First-principles data

a reaction intermediate (SiH2Cl2 + SiH2 → SiH3SiHCl2, insertion, gas phase) (spin singlet, new bonds made and old ones not yet broken, off-path) was studied in PW6B95-D3(BJ)//ωB97X-D3(BJ) (remark: not checked against measurements), where its enthalpy minus the summed enthalpies of the isolated reactants, all at 298 K equals -93.6 kJ/mol. the reactant complex of the gas-phase ligand exchange Cu(iPr-amd) + SiH3N(CH3)2 → Cu(N(CH3)2) + SiH3N(C(CH3)(NCH(CH3)2))(CH(CH3)2) (singlet; iPr-amd: N,N'-diisopropylacetamidinate) was studied in PBE0-D3(BJ)//ωB97X-D3(BJ) (remark: not checked against measurements), where its enthalpy minus the summed enthalpies of the isolated reactants, all at 298 K equals -119.1 kJ/mol. Within ωB97M-V//ωB97X-D3(BJ), the reactant complex of the gas-phase oxidative addition Ir(acac)(CO) + HCl → IrH(acac)Cl(CO) (singlet; acac: acetylacetonate) (remark: not checked against measurements) is found to have an enthalpy minus the summed enthalpies of the isolated reactants, all at 298 K of -99.3 kJ/mol. Within PBE0-D3(BJ)//ωB97X-D3(BJ), an intermediate of the gas-phase ligand exchange Cu(iPr-amd) + AlCl3 → CuCl + Al(iPr-amd)Cl2 (singlet, with both the old and the new bonds; iPr-amd: N,N'-diisopropylacetamidinate) (remark: not checked against measurements) is found to have an enthalpy minus the summed enthalpies of the isolated reactants, all at 298 K of -293.1 kJ/mol. Within PBE0-D3(BJ)//ωB97X-D3(BJ), the reactant complex (RC) for AlCl3 + (CH3)3CNH2 → Al((CH3)3CNH)Cl2 + HCl (protolysis, gas phase) (singlet spin state) (remark: not checked against measurements) is found to have an enthalpy minus the summed enthalpies of the isolated reactants, all at 298 K of -176.9 kJ/mol. Within PBE0-D3(BJ)//ωB97X-D3(BJ), the product complex of the gas-phase ligand exchange MoO2F2 + Al(CH3)2Cl → MoO2ClF + Al(CH3)2F (singlet) (remark: not checked against measurements) is found to have an enthalpy minus the summed enthalpies of the isolated reactants, all at 298 K of -111.8 kJ/mol. the BH(CH3)2···BH2CH3 product complex formed by gas-phase ligand exchange between B(CH3)3 and BH3 (singlet spin state) was studied in r2SCAN-D4//ωB97X-D3(BJ) (remark: not checked against measurements), where its enthalpy minus the summed enthalpies of the isolated reactants, all at 298 K equals -134.8 kJ/mol. Within r2SCAN-D4//ωB97X-D3(BJ), an intermediate of the gas-phase ligand exchange ScCp2Cl + AlH3 → ScHCp2 + AlH2Cl (singlet, with both the reactant and the product bonds) (remark: not checked against measurements) is found to have an enthalpy minus the summed enthalpies of the isolated reactants, all at 298 K of -162.0 kJ/mol. Within ωB97M-V//ωB97X-D3(BJ), the product complex of the gas-phase reaction MoF6 + Si(OH)(NH2)3 → Mo(OSi(NH2)3)F5 + HF (singlet; second reactant: a molecular model of a silanol on nitride; surface modeled: silicon nitride) (remark: not checked against measurements) is found to have an enthalpy minus the summed enthalpies of the isolated reactants, all at 298 K of -77.0 kJ/mol. the AlH(CH3)2···AlH2(CH3) product complex formed by gas-phase ligand exchange between Al(CH3)3 and AlH3 (singlet spin state) was studied in PW6B95-D3(BJ)//ωB97X-D3(BJ) (remark: not checked against measurements), where its enthalpy minus the summed enthalpies of the isolated reactants, all at 298 K equals -151.6 kJ/mol. the reactant complex of the gas-phase abstraction RhCl(PF3)2 + SiCl3 → Rh(PF3)2 + SiCl4 (doublet) was studied in PBE0-D3(BJ)//ωB97X-D3(BJ) (remark: not checked against measurements), where its enthalpy minus the summed enthalpies of the isolated reactants, all at 298 K equals -187.4 kJ/mol. the reactant complex of the gas-phase ligand exchange Cu(acac)2 + SiH2Cl2 → Cu(acac)Cl + SiH2ClOC(CH3)(CHC(CH3)(O)) (doublet; acac: acetylacetonate) was studied in PW6B95-D3(BJ)//ωB97X-D3(BJ) (remark: not checked against measurements), where its enthalpy minus the summed enthalpies of the isolated reactants, all at 298 K equals -25.4 kJ/mol. the product complex of the gas-phase ligand exchange Ru(C2H5)Cp(CO)2 + AlCl3 → RuCpCl(CO)2 + Al(C2H5)Cl2 (singlet spin state) was studied in PW6B95-D3(BJ)//ωB97X-D3(BJ) (remark: not checked against measurements), where its enthalpy minus the summed enthalpies of the isolated reactants, all at 298 K equals -76.3 kJ/mol. the reactant adduct of the vapor-phase abstraction step AlH(CH3)2 + CH3 → AlH(CH2)(CH3) + CH4 (2S+1 = 2) was studied in ωB97M-V//ωB97X-D3(BJ) (remark: not checked against measurements), where its enthalpy minus the summed enthalpies of the isolated reactants, all at 298 K equals -25.0 kJ/mol. Within PW6B95-D3(BJ)//ωB97X-D3(BJ) (ωB97X-V for some structures), the product complex of the gas-phase reaction MoCl5 + Si(NH2)3 → MoCl4 + SiCl(NH2)3 (triplet; second reactant: a molecular model of a K centre, which is a threefold Si with an unpaired electron; surface modeled: silicon nitride) (remark: not checked against measurements) is found to have an enthalpy minus the summed enthalpies of the isolated reactants, all at 298 K of -438.5 kJ/mol. Within ωB97M-V//ωB97X-D3(BJ), an intermediate in the gas-phase ligand-exchange reaction MoOCl4 + BH3 → MoH(O)Cl3 + BH2Cl (singlet, with both the reactant and the product bonds) (remark: not checked against measurements) is found to have an enthalpy minus the summed enthalpies of the isolated reactants, all at 298 K of -68.9 kJ/mol. Within PBE0-D3(BJ)//ωB97X-D3(BJ), the reactant complex of the gas-phase abstraction TaH3Cp2 + H → TaH2Cp2 + H2 (2S+1 = 2) (remark: not checked against measurements; strong spin-orbit coupling is left out) is found to have an enthalpy minus the summed enthalpies of the isolated reactants, all at 298 K of -2.0 kJ/mol. Within r2SCAN-D4//ωB97X-D3(BJ), the pre-reaction complex of the gas-phase protolysis RhCl(CO)2 + N2H4 → Rh(NH2NH)(CO)2 + HCl (singlet spin state) (remark: not checked against measurements) is found to have an enthalpy minus the summed enthalpies of the isolated reactants, all at 298 K of -162.0 kJ/mol. the product complex of the gas-phase ligand exchange VOCl3 + Zn(C2H5)2 → VO(C2H5)Cl2 + Zn(C2H5)Cl (singlet) was studied in PW6B95-D3(BJ)//ωB97X-D3(BJ) (remark: not checked against measurements), where its enthalpy minus the summed enthalpies of the isolated reactants, all at 298 K equals -96.1 kJ/mol. an intermediate in the gas-phase ligand-exchange reaction Hf(CH3O)4 + AlH3 → HfH(CH3O)3 + AlH2(CH3O) (singlet, with both the reactant and the product bonds) was studied in PBE0-D3(BJ)//ωB97X-D3(BJ) (remark: not checked against measurements), where its enthalpy minus the summed enthalpies of the isolated reactants, all at 298 K equals -155.4 kJ/mol. the prereaction adduct in the vapor-phase silylation RhCl(CO)2 + SiH2Cl2 → Rh(SiHCl2)(CO)2 + HCl (singlet spin state) was studied in ωB97M-V//ωB97X-D3(BJ) (remark: not checked against measurements), where its enthalpy minus the summed enthalpies of the isolated reactants, all at 298 K equals -81.4 kJ/mol. an intermediate of the gas-phase ligand exchange Mo(CH2CHCH2)Cp(CO)2 + AlH3 → MoH(CH2CHCH2)(CO)2 + AlH2Cp (singlet, with both the old and the new bonds) was studied in PW6B95-D3(BJ)//ωB97X-D3(BJ) (remark: not checked against measurements), where its enthalpy minus the summed enthalpies of the isolated reactants, all at 298 K equals -34.7 kJ/mol. Within PBE0-D3(BJ)//ωB97X-D3(BJ), an intermediate minimum on the potential energy surface for the gas-phase oxidative addition RhCl3 + SiH4 → RhH(SiH3)Cl3 (singlet, with both the reactant and the product bonds) (remark: not checked against measurements; a ground state's spin is unsure) is found to have an enthalpy minus the summed enthalpies of the isolated reactants, all at 298 K of -73.5 kJ/mol. Within PW6B95-D3(BJ)//ωB97X-D3(BJ), the reactant complex of the gas-phase oxidative addition Ir(acac)(CO) + NH3 → IrH(acac)(NH2)(CO) (singlet; acac: acetylacetonate) (remark: not checked against measurements) is found to have an enthalpy minus the summed enthalpies of the isolated reactants, all at 298 K of -192.0 kJ/mol. the reactant complex of the gas-phase reaction HfCpCl3 + SiF(OH)(OSiH3)2 → Hf(OSiF(OSiH3)2)Cl3 + CpH (singlet; second reactant: a molecular model of a silanol beside a fluoride; surface modeled: silica) was studied in ωB97M-V//ωB97X-D3(BJ) (remark: not checked against measurements), where its enthalpy minus the summed enthalpies of the isolated reactants, all at 298 K equals -60.7 kJ/mol. the reactant complex of the gas-phase reaction SiCl3(CH2CH2CH3) + Si(OH)(OSiH3)3 → SiCl2(OH)(CH2CH2CH3) + SiCl(OSiH3)3 (singlet; second reactant: a molecular model of a lone silanol; surface modeled: silica) was studied in ωB97M-V//ωB97X-D3(BJ) (remark: not checked against measurements), where its enthalpy minus the summed enthalpies of the isolated reactants, all at 298 K equals -25.4 kJ/mol. the product-side complex on the gas-phase silylation pathway from InF3 + SiH4 to In(SiH3)F2 + HF (singlet spin state) was studied in ωB97M-V//ωB97X-D3(BJ) (remark: not checked against measurements), where its enthalpy minus the summed enthalpies of the isolated reactants, all at 298 K equals -80.1 kJ/mol. Within r2SCAN-D4//ωB97X-D3(BJ), the reactant complex of the gas-phase insertion WOF4 + SiCl2 → WO(SiCl2F)F3 (singlet) (remark: not checked against measurements) is found to have an enthalpy minus the summed enthalpies of the isolated reactants, all at 298 K of -37.5 kJ/mol. Within PBE0-D3(BJ)//ωB97X-D3(BJ), an intermediate of the gas-phase reaction Hf(CH3O)3Cp + Si(NH2)4 → Hf(CH3O)3(NH2) + Si(NH2)3(cyclo[CHCHCHCHCH]) (singlet, with both the old and the new bonds; second reactant: a molecular model of an amino group; surface modeled: silicon nitride) (remark: not checked against measurements) is found to have an enthalpy minus the summed enthalpies of the isolated reactants, all at 298 K of 59.4 kJ/mol. an intermediate of the gas-phase reaction HN(CH3)2 + Si(OH)(OSiH3)3 → H2O + Si(OSiH3)3(N(CH3)2) (singlet, whose only reacting bonds are the old H-N and the new Si-N; second reactant: a molecular model of a lone silanol; surface modeled: silica) was studied in PW6B95-D3(BJ)//ωB97X-D3(BJ) (remark: not checked against measurements), where its enthalpy minus the summed enthalpies of the isolated reactants, all at 298 K equals 83.6 kJ/mol. the pre-reaction complex of the gas-phase insertion IrCl3 + SiH2 → Ir(SiH2Cl)Cl2 (multiplicity = 3) was studied in PW6B95-D3(BJ)//ωB97X-D3(BJ) (remark: not checked against measurements; strong spin-orbit coupling is left out), where its enthalpy minus the summed enthalpies of the isolated reactants, all at 298 K equals -285.3 kJ/mol. Within PBE0-D3(BJ)//ωB97X-D3(BJ), an intermediate in the gas-phase ligand-exchange reaction NbF5 + AlH(CH3)2 → NbHF4 + Al(CH3)2F (singlet, with both the reactant and the product bonds) (remark: not checked against measurements) is found to have an enthalpy minus the summed enthalpies of the isolated reactants, all at 298 K of -131.0 kJ/mol.